Computed values

crystal, symmetry, case, functional, remark, result
an isolated pair of neutral Y and La atoms, -, "lowest electronic state found, relative to the separate atoms", scalar-relativistic MP2, not checked against measurements, energy relative to the separated atoms at R = 2.4 Å -1.423 eV
O_i point defect near the interface of a-HfO₂ on a-InGaZn₄O₇, -, "1.9 Å into the amorphous HfO2 from interface 1, bonded to 2 Hf + 1 O at charge +2, bonded to 4 Hf at charge -2", HSE, one site in one model; this method missed its lab check, "one third of the trace of the 17O hyperfine tensor A, atom with the most spin, charge state +1 -48.2 MHz"
free-standing (111) slab of monoclinic (P21/c) Hf₀.₅Zr₀.₅O₂ with 5 cation layers, -, "Hf and Zr in alternate planes, with 3 H2O taken up on each face per 49 Å² cell", LDA on r2SCAN+rVV10 geometries, the same calculation in r2SCAN+rVV10 missed its lab check, "surface energy σ (mean of both faces, relative to the crystal and free H2O at 0 K) -0.20 J m-2; E_ads per H₂O on the clean slab (negative if exothermic) -1.818 eV"
quartz (silica), P3₂21, "substitutional Mg impurity at the Si site (MgSi), charge -1, spin 1/2, about C1 symmetry, nucleus: Si with 4 O at 1.56 to 1.64 Å, 3.65 Å from the atom with the most spin", r2SCAN on HSE06 geometries, "HSE06, which gave the structure, may spread the hole too far", site spin magnetisation (Voronoi-cell integration) -0.001 electrons